With r2SCAN, we obtain for NaRa2IO6 (P63/mmc) (remark: the crystal is unstable) a ΔE for O2 release of 2.29 eV per molecule. Calculations on RbAuSe2 (Pmmm) with HSEsol yield a formation energy of -0.61 eV atom⁻¹. Calculations on Rb13Fe4O17 (P1) with r2SCAN+U (remark: the magnetic order is undecided) yield a net magnetic moment μ of 0.32 μB/atom. Calculations on CaPt5Sn (R-3m) with r2SCAN yield a net magnetic moment μ of 0.00 μB/atom. Calculations on MgZrN2 (P4/mmm) with r2SCAN yield a volumetric mass density of 5.27 g cm⁻³, a crystal binding energy relative to isolated atoms of 5.78 eV atom⁻¹ and a total density of states (TDOS) at EF of 0.13 per eV per atom. With r2SCAN, we obtain for Mg2Pt3Al (P4/mmm) a net magnetic moment μ of 0.00 μB/atom. With PBE, we obtain for LuY3O6 (R-3) a volumetric mass density of 5.97 g cm⁻³, an E_compound − E_competing phases of 15 meV per atom and a crystal binding energy relative to isolated atoms of 7.10 eV atom⁻¹. With r2SCAN+rVV10, we obtain for Cs2AgI (Fm-3m) a formation energy of -0.81 eV atom⁻¹. Calculations on NaTiF3 (Fddd) with r2SCAN+U yield a net magnetic moment μ of 0.00 μB/atom. With r2SCAN, we obtain for KAg3O2 (Ibam) a mean atomic volume of 18.1 A^3/atom. With r2SCAN+U, we obtain for NaMn2F7 (C2/c) a calculated direct gap Eg^dir of 1.13 eV. Calculations on Tl2HgGeTe4 (I-42m) with r2SCAN+rVV10 yield a rigidity modulus of 12.9 GPa and a Young's modulus of 33.5 GPa.